r²SCAN predicts that a dilute Hf impurity in C49 zirconium disilicide (remark: it replaces Zr) has a solution energy referenced to the solute chemical potential at saturation of 0.03 eV and a volume change of -1.4 Å³ per solute atom.
r²SCAN gives a dilute P impurity in monoclinic RhSi₂Y₂ (space group C2/m) (remark: it replaces Si) a solution energy referenced to the solute chemical potential at saturation of 0.93 eV and a volume change of -3.0 Å³ per solute atom.
r²SCAN predicts that a dilute Au impurity in orthorhombic B₃CNb₃ (space group Cmcm) (remark: it replaces Nb) has a solution energy referenced to the solute chemical potential at saturation of 3.08 eV and a volume change of 1.9 Å³ per solute atom.
r²SCAN predicts that a dilute Zn impurity in AlB2-type yttrium diboride (remark: it replaces B) has a solution energy referenced to the solute chemical potential at saturation of 1.72 eV, a volume change of 11.5 Å³ per solute atom and an E_bind of the solute with its most strongly bound neighboring vacancy of 0.62 eV.
r²SCAN gives a dilute P impurity in tetragonal titanium diantimonide (TiSb₂) (space group I4/mcm) (remark: it replaces Sb) a solution energy referenced to the solute chemical potential at saturation of 1.72 eV and a volume change of -9.9 Å³ per solute atom.
r²SCAN predicts that a dilute Al impurity in cubic InPd (space group Pm3̄m) (remark: it replaces In) has a solution energy referenced to the solute chemical potential at saturation of 0.22 eV and a volume change of -5.2 Å³ per solute atom.
r²SCAN predicts that a dilute Ta solute in CrNb4S8 (space group P63/mmc) (remark: it replaces Nb) has a solution energy referenced to the solute chemical potential at saturation of -0.04 eV and a volume change of 0.1 Å³ per solute atom.
r²SCAN predicts that a dilute Mn impurity in monoclinic Cu₆Sn₅ (remark: it replaces Cu) has a solution energy referenced to the solute chemical potential at saturation of 0.21 eV, a volume change of 3.5 Å³ per solute atom and a magnetic moment m of the solute of 3.4 μB.
r²SCAN gives a dilute Sn impurity in NaCl-type yttrium arsenide (remark: it replaces As) a solution energy referenced to the solute chemical potential at saturation of 0.98 eV, a volume change of 9.5 Å³ per solute atom and an E_bind of the solute with its most strongly bound neighboring vacancy of 0.12 eV.
r²SCAN gives a dilute As solute in WRu3 (space group P-6m2) (remark: it replaces W) a solution energy referenced to the solute chemical potential at saturation of 0.66 eV and a volume change of -1.3 Å³ per solute atom.
r²SCAN predicts that a dilute Cr solute in V2IrB2 (space group Pnnm) (remark: it replaces V) has a solution energy referenced to the solute chemical potential at saturation of 0.06 eV, a volume change of -0.4 Å³ per solute atom and a magnetic moment m of the solute of 1.6 μB.
r²SCAN gives a dilute Cu impurity in Cu3Au-type Pt₃Ti (remark: it replaces Ti) a solution energy referenced to the solute chemical potential at saturation of -0.82 eV and a volume change of -3.3 Å³ per solute atom.
r²SCAN gives a dilute P impurity in tetragonal CePd₂Si₂ (space group I4/mmm) (remark: it replaces Si) a solution energy referenced to the solute chemical potential at saturation of 0.36 eV and a volume change of -1.5 Å³ per solute atom.
r²SCAN gives a dilute Ni impurity in tetragonal Hf₅Te₄ (space group I4/m) (remark: it replaces Hf) a solution energy referenced to the solute chemical potential at saturation of 1.26 eV and a volume change of -7.8 Å³ per solute atom.
r²SCAN gives a dilute Ru impurity in trigonal dimolybdenum carbide (Mo₂C) (space group P3̄1m) (remark: it replaces Mo) a solution energy referenced to the solute chemical potential at saturation of 0.78 eV and a volume change of -1.1 Å³ per solute atom.
r²SCAN predicts that a dilute Sb solute in SrCo2Ge2 (space group I4/mmm) (remark: it replaces Ge) has a solution energy referenced to the solute chemical potential at saturation of 0.97 eV and a volume change of 9.6 Å³ per solute atom.
r²SCAN gives a dilute Mn solute in SrAg4Sb2 (space group R-3m) (remark: it replaces Ag) a solution energy referenced to the solute chemical potential at saturation of 0.59 eV, a volume change of -1.8 Å³ per solute atom and a magnetic moment m of the solute of 4.3 μB.
r²SCAN predicts that a dilute N solute on C's site in Ti3AlC2 (space group P63/mmc) has a solution energy referenced to the solute chemical potential at saturation of -0.25 eV and a volume change of -2.0 Å³ per solute atom.
r²SCAN predicts that a dilute Pd impurity in rock-salt tantalum carbide (remark: it replaces Ta) has a solution energy referenced to the solute chemical potential at saturation of 3.63 eV and a volume change of 1.9 Å³ per solute atom.
r²SCAN predicts that a dilute Al impurity in perovskite calcium ruthenium trioxide (remark: it replaces Ru) has a solution energy referenced to the solute chemical potential at saturation of -0.14 eV and a volume change of -5.3 Å³ per solute atom.
r²SCAN gives a dilute Al impurity in marcasite-type cobalt diselenide (remark: it replaces Co) a solution energy referenced to the solute chemical potential at saturation of 0.98 eV and a volume change of 12.4 Å³ per solute atom.
r²SCAN gives a dilute Nb impurity in orthorhombic palladium monogermanide (remark: it replaces Pd) a solution energy referenced to the solute chemical potential at saturation of 0.94 eV and a volume change of 3.7 Å³ per solute atom.
r²SCAN gives a dilute Ru impurity in hexagonal Al₉Mn₃Si (space group P6₃/mmc) (remark: it replaces Mn) a solution energy referenced to the solute chemical potential at saturation of 0.35 eV and a volume change of 3.4 Å³ per solute atom.
r²SCAN predicts that a dilute Sb solute in L10 MnIr (space group P4/mmm) (remark: it replaces Ir) has a solution energy referenced to the solute chemical potential at saturation of 0.45 eV and a volume change of 9.0 Å³ per solute atom.
r²SCAN predicts that a dilute Fe solute in TiAl3 (space group I4/mmm) (remark: it replaces Ti) has a solution energy referenced to the solute chemical potential at saturation of 0.26 eV, a volume change of -5.6 Å³ per solute atom and a magnetic moment m of the solute of 2.5 μB.
r²SCAN predicts that a dilute Mn impurity in WC-type zirconium monotelluride (remark: it replaces Zr) has a solution energy referenced to the solute chemical potential at saturation of 1.29 eV, a volume change of 0.5 Å³ per solute atom and a magnetic moment m of the solute of 4.2 μB.
r²SCAN predicts that a dilute B solute on S's site in Sc4GeS2 (space group Cmcm) has a solution energy referenced to the solute chemical potential at saturation of 0.88 eV and a volume change of -4.0 Å³ per solute atom.
r²SCAN predicts that a dilute Y impurity in hexagonal P₄Rh₆Sc (space group P6̄) (remark: it replaces Sc) has a solution energy referenced to the solute chemical potential at saturation of 0.02 eV and a volume change of 2.8 Å³ per solute atom.
r²SCAN gives a dilute Al impurity in tetragonal C₂TaTi (space group P4/mmm) (remark: it replaces Ti) a solution energy referenced to the solute chemical potential at saturation of 1.02 eV and a volume change of -0.8 Å³ per solute atom.
r²SCAN gives a dilute Al solute in orthorhombic PtSi (space group Pnma) (remark: it replaces Si) a solution energy referenced to the solute chemical potential at saturation of -0.13 eV and a volume change of 0.0 Å³ per solute atom.
r²SCAN predicts that a dilute Sn impurity in cubic Al₂₀ScV₂ (space group Fd3̄m) (remark: it replaces Al) has a solution energy referenced to the solute chemical potential at saturation of 0.44 eV and a volume change of 8.0 Å³ per solute atom.